{"compound": "amorphous SiO2 with 4.1 OH per nm²", "system": "bis(2,4-dimethylpentadienyl)ruthenium adsorbed, 1.45 nm² cell", "method": "transition-state theory on rev-vdW-DF2//r2SCAN+rVV10", "remark": "not checked against measurements; one patch of a glass that a learned potential made; the slab has a lower form", "Arrhenius activation energy for molecular desorption (250 °C) [eV]": 1.01, "log10 of the first-order rate constant for molecular desorption in s⁻¹ at 150 °C": 5.9, "log10 of the first-order rate constant for molecular desorption in s⁻¹ at 250 °C": 8.2, "log10 of the first-order rate constant for molecular desorption in s⁻¹ at 350 °C": 9.8, "log10 of the first-order rate constant for molecular desorption in s⁻¹ at 450 °C": 10.9}
{"compound": "amorphous Al₂O₃ with 7.2 OH/nm²", "system": "bis(cyclopentadienyl)dihydridomolybdenum adsorbed, 1.11 nm² surface unit cell", "method": "transition-state theory on HSE06-D3(BJ)//r2SCAN+rVV10", "remark": "not checked against measurements; one patch of a glass that a learned potential made; the slab has a lower form", "Arrhenius activation energy for molecular desorption (250 °C) [eV]": 1.11, "log10 of the first-order rate constant for molecular desorption in s⁻¹ at 150 °C": 4.1, "log10 of the first-order rate constant for molecular desorption in s⁻¹ at 250 °C": 6.6, "log10 of the first-order rate constant for molecular desorption in s⁻¹ at 350 °C": 8.3, "log10 of the first-order rate constant for molecular desorption in s⁻¹ at 450 °C": 9.6}
{"compound": "OH/NH-covered β-Si₃N₄(0001), with 6.0 OH nm⁻² and 6.0 NH nm⁻²", "system": "dicarbonyl(cyclopentadienyl)(ethyl)ruthenium adsorbed, 1.50 nm² surface unit cell", "method": "transition-state theory on HSE06-D3(BJ)//r2SCAN+rVV10", "remark": "not checked against measurements; the slab has a lower form", "Arrhenius activation energy for molecular desorption (250 °C) [eV]": 0.60, "log10 of the first-order rate constant for molecular desorption in s⁻¹ at 150 °C": 10.4, "log10 of the first-order rate constant for molecular desorption in s⁻¹ at 250 °C": 11.8, "log10 of the first-order rate constant for molecular desorption in s⁻¹ at 350 °C": 12.7}
{"compound": "clean W(110)", "system": "tricarbonyl(cycloheptatriene)molybdenum adsorbed on a full inhibitor layer of aniline (bound by aniline → C6H6N* + ½ H2; 2.0 per nm²), less one molecule per cell,, 1.48 nm² surface unit cell", "method": "transition-state theory on r2SCAN+rVV10", "remark": "not checked against measurements; the adsorbed molecule has taken so much charge that it has all but reacted; with estimated vibrations", "Arrhenius activation energy for molecular desorption (250 °C) [eV]": 6.18, "log₁₀ of the Arrhenius prefactor for desorption of the intact molecule, in s⁻¹, at 250 °C": 21.6, "log10 of the first-order rate constant for molecular desorption in s⁻¹ at 150 °C": -52.0, "log10 of the first-order rate constant for molecular desorption in s⁻¹ at 250 °C": -37.9, "log10 of the first-order rate constant for molecular desorption in s⁻¹ at 350 °C": -28.3}
{"compound": "bare TiN(100) surface", "system": "HfCl4 adsorbed on a full inhibitor layer of trimethoxy(propyl)silane (bound by Si(nPr)(OMe)3 → SiC5H13O2* + CH3O*; 1.7 per nm²), 1.78 nm² surface unit cell", "method": "transition-state theory on optB88-vdW//r2SCAN+rVV10", "remark": "not checked against measurements; its electronic state is in doubt; with estimated vibrations", "Arrhenius activation energy for molecular desorption (250 °C) [eV]": 0.54, "log10 of the first-order rate constant for molecular desorption in s⁻¹ at 150 °C": 10.0, "log10 of the first-order rate constant for molecular desorption in s⁻¹ at 250 °C": 11.3, "log10 of the first-order rate constant for molecular desorption in s⁻¹ at 350 °C": 12.1}
{"compound": "clean Mo(110)", "system": "MoO2Cl2 adsorbed on a full inhibitor layer of benzaldehyde (bound by benzaldehyde → C7H5O* + ½ H2; 2.0 per nm²), less one molecule per cell,, 1.54 nm² surface unit cell", "method": "transition-state theory on rev-vdW-DF2//r2SCAN+rVV10", "remark": "not checked against measurements; with estimated vibrations", "Arrhenius activation energy for molecular desorption (400 °C) [eV]": 4.32, "log10 of the first-order rate constant for molecular desorption in s⁻¹ at 250 °C": -23.5, "log10 of the first-order rate constant for molecular desorption in s⁻¹ at 400 °C": -14.2, "log10 of the first-order rate constant for molecular desorption in s⁻¹ at 550 °C": -8.3}
{"compound": "clean Ru(0001)", "system": "tetrakis(dimethylamido)hafnium adsorbed on a full inhibitor layer of 1,2,4-triazole (bound by triazole → C2H3N3*; 3.8 per nm²), less one molecule per cell,, 1.57 nm² surface unit cell", "method": "transition-state theory on rev-vdW-DF2//r2SCAN+rVV10", "remark": "not checked against measurements; it binds more strongly between the inhibitors; with estimated vibrations", "Arrhenius activation energy for molecular desorption (250 °C) [eV]": 0.69, "log10 of the first-order rate constant for molecular desorption in s⁻¹ at 150 °C": 10.9, "log10 of the first-order rate constant for molecular desorption in s⁻¹ at 250 °C": 12.5}